Simulation summary

Task: estimate the DD-RSH-CAM result for Sc3GaAlN5 (R3m).
Answer: theoretical widest gap near the Fermi level 1.974 eV and theoretical gap between filled and empty levels 1.974 eV

Q: What does MS-B86bl give for Pb substituting for In in InGa2As3 (P1) (1 in 6) (remark: doubtful: it includes the strain energy of another functional's geometry)?
A: The substitution energy is 1.05 eV.

Q: What does GGA-PBEsol give for BaPdAg₂(11-20) surface (R-3m) (film thickness 6.9 Å)?
A: The work function is 3.56 eV.

Q: What does AK13 give for the point defect Va_Cd⁰ (site 2 of 2) in Cd₂Zn₄S₃Se₃ (Pm) (supercell size: 24 atoms)?
A: The theoretical widest gap near the Fermi level is 2.786 eV and the theoretical gap between filled and empty levels is 0.000 eV.

Q: What does r²SCAN give for S substituting for O (site 3 of 4) in Cu4In3GaO8 (P2/m) (1 in 16)?
A: The lattice constant a is 5.628 Å, the lattice constant b is 3.256 Å, the lattice constant c is 11.57 Å, the mean distance from the doped site to its nearest neighbour is 2.097 Å and the change in volume per atom is 2.157 %.

Q: What does r²SCAN+rVV10 give for the point defect Caᵢ⁰ in CaZn₄Si₃ (P4/mmm) (relative to the pure elements, supercell of 32 atoms)?
A: The formation energy is 1.03 eV.

Q: What does LDA give for the point defect Sn_In (site 1 of 2) in InGaAs₂ (I-42m) (1 out of 8) (remark: doubtful: it includes the strain energy of another functional's geometry)?
A: The substitution energy is 0.75 eV.

Task: estimate the HSE result for the point defect In_Sn in Mg₆Ag₅Sn (Immm) (1 out of 4) (remark: doubtful).
Answer: density of states within about 0.4 eV of the Fermi level 0.228 states/eV per atom

Task: estimate the r²SCAN+SOC result for the point defect Pt_Rh in NbRh (P4/mmm) (1 out of 16).
Answer: density of states within about 0.4 eV of the Fermi level 0.828 states/eV per atom

Q: What does r²SCAN give for N substituting for C in Nb2GaC MAX phase (P63/mmc) (1 in 8)?
A: The substitution energy is -0.65 eV.

Q: What does optB88-vdW give for the point defect Sb_Sn (site 1 of 2) in HfSn₂Pt₂S₁₀ (P3m1) (1 out of 6) (remark: doubtful: it includes the strain energy of another functional's geometry)?
A: The substitution energy is 0.88 eV.

Task: estimate the GGA-PBEsol result for the point defect Zn_Y⁰ in YZnGa₂ (P4/mmm) (relative to the pure elements, supercell of 32 atoms).
Answer: formation energy 3.22 eV

Q: What does r²SCAN give for the point defect N_O (next to 2 Al, 1 Mg and 1 Zn) in MgZnAl₄O₈ (R3m) (1 out of 16)?
A: The theoretical widest gap near the Fermi level is 2.199 eV and the theoretical gap between filled and empty levels is 1.042 eV.

Task: estimate the r²SCAN result for the (001) surface of SbP5 (P21/m) (5.4 Å film).
Answer: mean distance to the nearest neighbour 2.261 Å, distance between the film's outermost nuclei 4.721 Å and shortest distance between two atoms 2.199 Å

Task: estimate the r²SCAN result for P substituting for C (site 3 of 3) in Ti3VAl2C2 (P-3m1) (25% P).
Answer: density of states within about 0.4 eV of the Fermi level 0.483 states/eV per atom

Q: What does LDA give for the point defect Sᵢ⁰ in Y₃SeS₂ (P-3m1) (relative to the pure elements, supercell of 24 atoms) (remark: doubtful: it includes the strain energy of another functional's geometry)?
A: The formation energy is 0.49 eV.

Task: estimate the r²SCAN result for a film, in (100) orientation, of Ba₃Pd₇In₂ (~14 Å thick, indexed on the ordered crystal's axes, outermost In replaced by Mg) (remark: doubtful: a label or description may not fit the structure that was computed).
Answer: work function 3.18 eV

Task: estimate the AM05 result for Y₃Co₂Sn₃(010) surface (C2/m) (film thickness 10.8 Å).
Answer: work function 3.67 eV

Task: estimate the GGA-PBEsol result for the point defect Mo_V in A15 V₃Ge (Pm-3n) (doped with 16.7% molybdenum).
Answer: density of states within about 0.4 eV of the Fermi level 1.099 states/eV per atom

Q: What does GGA-PBEsol give for V substituting for Mn (next to 8 Al and 4 Mn) in Mn5Al8 (R3m) (1 in 10)?
A: The substitution energy is 0.26 eV.

Q: What does GGA-PBEsol give for a neutral Ca vacancy (next to 1 Al, 6 Ca and 7 Mg) in Ca6Mg5Al (C2/m) (24-atom cell, from the pure elements)?
A: The formation energy is 1.09 eV.

Task: estimate the LDA result for Ni₃AgSn₂Bi(010) surface (Cm) (film thickness 6.3 Å).
Answer: density of states within about 0.2 eV of the Fermi level 0.705 states/eV per atom

Task: estimate the PET-MAD-S 1.6+D3(BJ) (machine-learned potential) result for Zn4TeSe3 (R-3m).
Answer: bulk modulus 32 GPa

Task: estimate the TM result for a neutral Co vacancy (site 1 of 2) in MgCo (Fd-3m) (24-atom cell, Co-rich) (remark: doubtful: it includes the strain energy of another functional's geometry).
Answer: formation energy 1.60 eV

Task: estimate the r²SCAN result for Mn₄Co₈Zn₃In (Pm-3m).
Answer: density of states within about 0.4 eV of the Fermi level 0.930 states/eV per atom, spin polarisation near the Fermi level -47.51 % and largest spin moment on one atom 3.326 μB

Task: estimate the HSE result for the point defect Va_Fe⁰ in Mn₂FeGaC (P4/mmm) (supercell size: 30 atoms).
Answer: density of states within about 0.4 eV of the Fermi level 0.262 states/eV per atom, spin polarisation near the Fermi level 1.45 %, net spin moment of the cell 52.44 μB and largest spin moment on one atom 3.488 μB

Task: estimate the evGW@r²SCAN result for chalcopyrite CuBSe₂.
Answer: theoretical widest gap near the Fermi level 2.031 eV and theoretical gap between filled and empty levels 2.031 eV

Q: What does MACE-MPA-0 (machine-learned potential) give for InSc₃O₆ (Cm)?
A: The volume is 12.7 Å³/atom.

Task: estimate the r²SCAN result for Fe3Pt4Ni4 (Immm).
Answer: formation energy -0.22 eV/atom

Task: estimate the r²SCAN result for TiNbWAl(110) surface (P4mm) (film thickness 4.6 Å).
Answer: density of states within about 0.2 eV of the Fermi level 1.027 states/eV per atom

Q: What does r²SCAN give for TaNiGa(11-20) surface (P-6m2) (film thickness 6.2 Å)?
A: The mean distance to the nearest neighbour is 2.479 Å, the distance between the film's outermost nuclei is 4.571 Å and the shortest distance between two atoms is 2.313 Å.

Q: What does BEEF-vdW give for FrSeO₂F(010) surface (P2₁/m) (film thickness 16.5 Å)?
A: The theoretical band gap is 3.75 eV.